Computed values

We ran HSE12s on a 2D sheet of ordered W0.5Mo0.5STe (remark: doubtful) and found that its electron affinity χ is 3.22 eV.
When the (001) surface of low-temperature orthorhombic NaCN [Pmmn] (4.9 Å film) is calculated with GGA-PBEsol, the electron affinity χ is 2.19 eV.
When a (10-10)-oriented surface of GaBiTe2 [#166] (5.1 Å thick film) is calculated with TASK, the electron affinity χ is 4.00 eV.
When a (10-11) film of SiO2 (about 14 Å thick, with Se for the outermost O) is calculated with HISS, the electron affinity χ is 4.17 eV.
We ran HSE06+D3(BJ) on a sheet of Ga2Se3 [C2/m] (2 layers) and found that its electron affinity χ is 3.64 eV.
We ran SCAN+rVV10 on a (10-10)-oriented surface of β-Be3N2 (7.4 Å thick film) and found that its electron affinity χ is 2.07 eV.
We ran HSE on the (010) surface of monoclinic ScOF [P21/c] (5.1 Å film) and found that its electron affinity χ is 1.18 eV.
When a (010)-oriented surface of Mg2CdO3 [#9] (10.1 Å thick film) is calculated with r²SCAN, the electron affinity χ is 3.45 eV.
We ran TASK on a 2D sheet of Pd2Se3 [#63] (layer number N = 1) and found that its electron affinity χ is 4.09 eV.
We ran HSEsol on a (11-20)-oriented surface of Ti2Ru3Sb2 [#160] (10.9 Å thick film) and found that its electron affinity χ is 3.97 eV.
We ran MS1 on a 2D sheet of CaPb2Br6 [#12] (layer number N = 1) and found that its electron affinity χ is 3.58 eV.
We ran vdW-DF-cx on a (001)-oriented surface of K2HgSnSe4 [#121] (10.4 Å thick film) and found that its electron affinity χ is 5.37 eV.
We ran HSE on a (001)-oriented surface of Pb2O3 [#14] (14.4 Å thick film) and found that its electron affinity χ is 4.15 eV.
We ran HISS on a 2D sheet of Sn4PtS8Se2 [#8] (layer number N = 1) and found that its electron affinity χ is 4.75 eV.
When a (001)-oriented surface of Ni2PtF8 [#12] (12.5 Å thick film) is calculated with r²SCAN+rVV10 (remark: not the ground state), the electron affinity χ is 5.55 eV.
We ran r²SCAN on a (11-20) thin film of MgCu2Se2 (thickness ≈ 8 Å, indices referred to the ordered cell, Te substituted for the outermost Se) and found that its electron affinity χ is 3.56 eV.